First-principles data

BEEF-vdW + harmonic transition-state theory on rescaled rev-vdW-DF2 geometries and vibrations predicts that inward diffusion of O at the Cu(111) surface (2.0 O atoms/nm², from its most stable site on the surface to that up to 2.15 Å deep) has a log₁₀ k (T = 200 °C, k in s⁻¹) of -1.4, a log₁₀ k (T = 300 °C, k in s⁻¹) of 1.1 and a log₁₀ k (T = 400 °C, k in s⁻¹) of 2.8.

r2SCAN with a full core hole gives an O atom (neighbours Ga at 1.88 Å (which has 5 O), Zn at 1.93 Å (5 O), In at 2.13 Å (6 O)) in amorphous InGaZnO4 (defect-free, quenched sample 7, 1 eV broadening, energy scale calibrated to ZnO's measured peak) (remark: not checked against measurements; a learned potential made the glass) a cross section at the 1st of 4 maxima in the O K-edge NEXAFS spectrum of 0.91 Mb, an O K-edge XANES peak height (absolute cross section, 2nd of 4 peaks) of 0.67 Mb, an oxygen K-edge X-ray absorption cross section at peak 3 of 4 of 0.71 Mb and a maximum cross-section of the 4th of 4 peaks in the O K-edge absorption spectrum of 0.42 Mb.